1. CuAl2 [I4/mcm], isolated 0.75 nm thick (101) slab, 12 atomic planes, both surfaces ending in Al 0.34 Å above the adjacent Cu plane as cut, ordered N overlayer adsorbed on the upper surface at 4.3 atoms nm⁻², current in the [1-1-1] direction at 300 K, from atomic-sphere projections: r2SCAN meta-GGA (remark: partly reconstructed from the ideal cut) ballistic conductance projected onto the N adsorbate, normalized to the total 6.2 %, fraction of the ballistic conductance carried by layer 1 from the top (Al) 2.8 %, fraction of the ballistic conductance carried by layer 2 from the top (Cu) 10.1 %, fraction of the ballistic conductance carried by layer 3 from the top (Al) 3.6 %, fraction of the ballistic conductance carried by layer 4 from the top (Al) 4.6 %, fraction of the ballistic conductance carried by layer 5 from the top (Cu) 14.5 %
2. RuAl [Pm-3m], isolated 1.12 nm thick (111) slab, 13 atomic layers thick, Al-terminated top and bottom, top side covered with 6.5 ordered F adatoms per nm², current in the [10-1] direction at 300 K, site-projected within atomic spheres: r2SCAN meta-GGA ballistic conductance projected onto the F adsorbate, normalized to the total 0.7 %, fraction of the ballistic conductance carried by layer 1 from the top (Al) 1.0 %, fraction of the ballistic conductance carried by layer 2 from the top (Ru) 17.9 %, fraction of the ballistic conductance carried by layer 3 from the top (Al) 0.8 %, fraction of the ballistic conductance carried by layer 4 from the top (Ru) 14.3 %, fraction of the ballistic conductance carried by layer 5 from the top (Al) 0.3 %
3. Mo [Im-3m], isolated 1.18 nm thick (111) slab, 13-atomic-layer slab, ordered H adsorption on the top side at 5.8 × 10¹⁴ atoms/cm², conduction along [10-1] at 300 K, site-projected within atomic spheres: r2SCAN meta-GGA ballistic conductance projected onto layer 6 from the top, normalized to the total 6.4 %, ballistic conductance projected onto layer 7 from the top, normalized to the total 7.1 %, ballistic conductance projected onto layer 8 from the top, normalized to the total 7.4 %, ballistic conductance projected onto layer 9 from the top, normalized to the total 6.1 %, ballistic conductance projected onto layer 10 from the top, normalized to the total 6.8 %, ballistic conductance projected onto layer 11 from the top, normalized to the total 10.0 %
4. PdSi [Pnma], free-standing 1.36 nm diameter [010] nanowire, 34 atoms per repeat, as Pd17Si17, 300 K, current along the wire, by projection on atomic spheres: r2SCAN meta-GGA ballistic conductance projected onto the under-coordinated atoms, normalised to the total 65.0 %
5. W [Im-3m], free-standing 1.12 nm thick (110) film, 5 atomic layers, with 7 F atoms/nm² adsorbed in an ordered layer on the top face, 300 K, current along [1-1-1], by projection on atomic spheres: r2SCAN meta-GGA ballistic conductance projected onto the F adsorbate, normalized to the total 1.9 %, ballistic conductance projected onto layer 1 from the top, normalized to the total 27.2 %, ballistic conductance projected onto layer 2 from the top, normalized to the total 14.1 %, ballistic conductance projected onto layer 3 from the top, normalized to the total 13.8 %, ballistic conductance projected onto layer 4 from the top, normalized to the total 13.5 %, ballistic conductance projected onto layer 5 from the top, normalized to the total 29.5 %
6. Al2Sc [Fd-3m], isolated 0.69 nm thick (100) slab, 7 layers, Al on both surfaces, 300 K, current ∥ less conductive in-plane <110>, atom-resolved via projection onto atomic spheres: r2SCAN meta-GGA (remark: the relaxation wasn't fully converged; magnetic here, unlike the bulk, perhaps spuriously; functionals differ widely on its moments) fraction of the ballistic conductance carried by layer 7 from the top (Al) 6.9 %
7. TiSi2 [Fddd], free-standing 3.09 nm thick (010) film, with a the shortest axis and c the longest, 45 atomic layers, both faces Si-terminated and cut 0.72 Å above the next Ti layer, 300 K, current along [100], by projection on atomic spheres: r2SCAN meta-GGA fraction of the ballistic conductance carried by layer 25 from the top (Si) 0.5 %, fraction of the ballistic conductance carried by layer 26 from the top (Ti) 5.1 %, fraction of the ballistic conductance carried by layer 27 from the top (Si) 0.6 %, fraction of the ballistic conductance carried by layer 28 from the top (Si) 0.6 %, fraction of the ballistic conductance carried by layer 29 from the top (Ti) 5.1 %, fraction of the ballistic conductance carried by layer 30 from the top (Si) 0.5 %
8. RhAl [Pm-3m], isolated 0.43 nm thick (111) slab, thickness 5 atomic layers, two Al-terminated surfaces, T = 300 K, I ∥ [10-1], resolved by atomic-sphere weights: r2SCAN meta-GGA fraction of the ballistic conductance carried by layer 1 from the top (Al) 10.2 %, fraction of the ballistic conductance carried by layer 2 from the top (Rh) 35.7 %, fraction of the ballistic conductance carried by layer 3 from the top (Al) 8.1 %
9. Cu2Al3 [P-3m1], freestanding 1.06-nm-diameter nanowire oriented along the [2-1-10] direction, 25 atoms per unit cell, composition Al15Cu10, T = 300 K, transport along the wire axis, projected onto atomic spheres: r2SCAN meta-GGA (remark: magnetic here, unlike the bulk, perhaps spuriously; not relaxed again in its lowest spin state; another spin state competes) ballistic conductance projected onto the under-coordinated atoms, normalised to the total 74.0 %
10. ScAl [Pm-3m], freestanding 1.52-nm-diameter nanowire oriented along the [100] direction, 32 atoms per unit cell, composition Al16Sc16, T = 300 K, transport along the wire axis, projected onto atomic spheres: r2SCAN meta-GGA (remark: magnetic here, unlike the bulk, perhaps spuriously) ballistic conductance projected onto the under-coordinated atoms, normalised to the total 67.0 %
11. Ta2Si [I4/mcm], free-standing 0.29 nm thick (110) film, 3 atomic layers, both faces Ta-terminated and cut 0.75 Å above the next Si layer, 300 K, current along [1-1-1], by projection on atomic spheres: r2SCAN meta-GGA (remark: the relaxation wasn't fully converged; magnetic here, unlike the bulk, perhaps spuriously; functionals differ widely on its moments) fraction of the ballistic conductance carried by layer 1 from the top (Ta) 43.8 %, fraction of the ballistic conductance carried by layer 2 from the top (Si) 11.5 %, fraction of the ballistic conductance carried by layer 3 from the top (Ta) 44.7 %
12. Pt2Al3 [P-3m1], freestanding 0.98-nm-diameter nanowire oriented along the [2-1-10] direction, 20 atoms per unit cell, composition Al12Pt8, T = 300 K, transport along the wire axis, projected onto atomic spheres: r2SCAN meta-GGA (remark: partly reconstructed from the ideal cut) ballistic conductance projected onto the under-coordinated atoms, normalised to the total 80.0 %